Computed values

At the r2SCAN meta-GGA level, Cu6Au5Zn (Immm, No. 71) shows an interband imaginary permittivity ε″ at 0.5 eV of 54, an interband imaginary permittivity ε″ at 0.75 eV of 21, an interband imaginary permittivity ε″ at 1 eV of 8.8, an interband imaginary permittivity ε″ at 1.25 eV of 4.4, an interband imaginary permittivity ε″ at 1.5 eV of 2.6 and an interband imaginary permittivity ε″ at 2 eV of 5.4. At the r²SCAN shifted to the HSE06 gap+SOC level, LiPbP (R-3m, No. 166) shows a theoretical absorption onset energy minus bandgap of 0.38 eV, a direct absorption edge (α = 10 μm⁻¹) of 1.58 eV, a coefficient of direct absorption for 589 nm light of 22 per μm and a photovoltaic efficiency limit of a 0.5 μm film from direct optical transitions of 4.8 %. At the r²SCAN+rVV10 level, NaBiIn2Br6 (P2_1/c, No. 14) shows a bromine 4p occupation number per atom of 5.4 and a centroid of the occupied Br 4p PDOS (E_VBM = 0) of -2.35 eV. According to r2SCAN meta-GGA, La3Zr2TaN6 (C2/m, No. 12) has a N_5d(EF) of La in states/(eV·La atom) of 0.58, a N_4f(EF) of La in states/(eV·La atom) of 0.11, a N_4d(EF) of Zr in states/(eV·Zr atom) of 0.29, a N_5d(EF) of Ta in states/(eV·Ta atom) of 0.37 and a N_2p(EF) of N in states/(eV·N atom) of 0.075.